Calculations on O-vacancy defect near the interface of an amorphous SiO2 film on amorphous InGaZnO4 (a-SiO2 side, 3.0 Å from interface 2, site with 2 Si nearest neighbors) with TASK (remark: one site in one model; a metastable level in HSE06; the same calculation in HSE06 missed its lab check) yield a transition level above valence band of amorphous InGaZnO4 (+1/0) of 1.76 eV.

With TASK, we obtain for N_O point defect close to the interface of amorphous Al2O3 on amorphous InGaZnO4 (6.5 Å from interface 1 on the amorphous InGaZnO4 side) (remark: one site in one model; a metastable level in HSE06; the glass itself may hold the carrier; includes a wider rearrangement of the stack; its depth differs with its charge; the same calculation in HSE06 missed its lab check) a transition level above valence band of amorphous InGaZnO4 (+2/+1) of 1.50 eV and a transition level above valence band of amorphous InGaZnO4 (+1/0) of 1.95 eV.